DFT results

1. trinickel tetrasulfide (Fd3̄m), -0.8% biaxial strain parallel to (001): WC DOS within ~0.4 eV of EF 0.564 states/eV per atom
2. Li₅TaO₅ (C2/m): optB88-vdW (remark: doubtful) orientationally averaged effective hole mass (harmonic average) 1.911 m_0
3. GeSi₂O₆ (C222): RPBE (remark: doubtful: it includes the strain energy of another functional's geometry) E_f -2.01 eV atom⁻¹
4. ordered Cd₀.₂Hg₀.₈S (I4̄m2): MACE-MPA-0 (machine-learned potential) E_f -0.24 eV atom⁻¹
5. CrCo₂Si Heusler alloy: vdW-DF-cx cell volume per atom 10.8 Å^3/atom
6. copper germanide (P6̄m2), -1.5% biaxial strain parallel to (0001): PET-OMat-S (machine-learned potential) cell volume per atom 13.1 Å^3/atom
7. BaSrSnTiO₆ (Pmm2): PBE0 calculated band gap Eg 5.46 eV
8. InSbTe3, sheet: DFT (PBEsol) average distance from each atom to its closest neighbor 2.961 angstrom, vertical height h between the lowest and highest atoms 7.057 angstrom, length of lattice vector a 4.244 angstrom, avg. NN distance at the In site (6 neighbors) 2.993 angstrom
9. InB₅N₄P₂ (Cm): DFT (PBE) (remark: doubtful: the gap is so narrow that the bands may be crossed or inverted) calculated lowest direct band-gap energy E_dir 0.584 eV
10. Ti₃V₂N₅ (R3̄m), uniaxial strain ε = +1% along [0001]: DFT (PBEsol) cell volume per atom 9.0 Å^3/atom
11. ordered In₀.₅Al₀.₅As₀.₅Sb₀.₅ (P3m1), -0.75% biaxial strain parallel to (101̄0): DFT (PBEsol) lattice parameter c 7.030 angstrom, mass per unit volume 4.962 g cm⁻³, average distance from each atom to its closest neighbor 2.549 angstrom, minimum first-shell coordination distance d_min of Sb 2.645 angstrom, first-shell Sb bond distance (max.) 2.805 angstrom, strain along the (101̄0) plane normal 0.563 %
12. cubic Laves phase Au₂Pb, +0.8% biaxial strain parallel to (001): DFT (r2SCAN) min. optical phonon freq. at Γ (imag. as negative) -28.07 cm-1
13. ordered Ta₀.₅Nb₀.₅O₂ (Cmmm): RPBE (remark: doubtful: it includes the strain energy of another functional's geometry) E_f -2.38 eV atom⁻¹
14. zinc silicon nitride (R3m), -2.4% biaxial strain parallel to (0001): PET-OMat-S+D3(BJ) (machine-learned potential) (remark: without LO-TO splitting) top zone-centre optical mode 1037 cm-1
15. MnP-type nickel monosilicide (Pnma), -1% biaxial strain parallel to (001): SevenNet-l3i5 (machine-learned potential) strain energy Es 1.640 meV atom⁻¹, direction-averaged in-plane stress σip (positive for tension) -2.166 GPa
16. Sn2SeTe (R-3m): hybrid DFT (HSE06) (remark: doubtful: the step to a band edge, which was taken from another method's bands, may not hold here) calculated band gap Eg 0.00 eV